DFT results

Ba4ZnPu3O12 (space group P-1)
functional: r2SCAN+U
average Bader volume of Ba: 23.6 Å³
average Bader volume of Zn: 10.0 Å³
average Bader volume of Pu: 14.6 Å³
average Bader volume of O: 14.3 Å³

Si3Ti2Zr3 (space group P63/mcm, no. 193)
functional: r2SCAN
shortest Ti–Ti distance: 2.67 Å
minimum zirconium–silicon bond distance d_min: 2.71 Å

CoIr2Zr (space group P4/mmm, no. 123)
functional: r2SCAN
volume dependence of the magnetic moment, ∂ln m/∂ln V: 1.89
bulk modulus under hydrostatic loading: 222 GPa

BiMn2O6Sr (space group Cm, no. 8)
functional: r2SCAN+U
average Bader charge of Sr: 1.63 e
average Bader charge of Bi: 1.94 e
average Bader charge of Mn: 1.91 e
average Bader charge of O: -1.23 e

Al3FeNi12 (space group P4/mmm, no. 123)
functional: r2SCAN
magnetization M: 0.50 μB per atom

AgLa5Ni2 (space group I4/mcm, no. 140)
functional: r2SCAN
Drude plasma energy ħΩ_p: 2.31 eV
square root of the mean-square Fermi velocity: 2.43 ×10⁵ m/s
product of resistivity and mean free path: 25.2 ×10⁻¹⁶ Ω m²
lowest free-carrier plasma energy: 2.30 eV
largest principal value of ωp: 2.32 eV
ρ × λ (best axis): 24.6 ×10⁻¹⁶ Ω m²

Rb2Sr2US6 (space group C2/m)
functional: r2SCAN+rVV10
average Bader charge of Rb: 0.82 e
average Bader charge of Sr: 1.52 e
average Bader charge of U: 2.22 e
average Bader charge of S: -1.15 e

layered perovskite F4MnRb2
functional: r2SCAN+U
average volume per atom: 17.8 Å³/atom